Computed values

Compound, Case, Method, Remark, net Cu atom uptake per ALD cycle at 300 °C [atoms/nm²], net Cu atom uptake per ALD cycle at 400 °C [atoms/nm²]
"AB-type Cu-on-Cu(111) thermal ALD (A = Cu(acac)2, B = SiH(CH₃)₃)", "doses: 10 Pa for 2 s then 100 Pa for 10 s, with 5 s purges, acac: acetylacetonate", a mean-field microkinetic model on optB88-vdW//rev-vdW-DF2 (worse than guessing on published processes), "this model missed its lab check; the precursor already loosens a ligand as it lands; the model has no sink for the precursor's carbon, so any that stays limits growth; no growth of Cu, with solid SiO2 favoured; that may be false, as this functional puts deposition too far uphill", 0.00, 0.00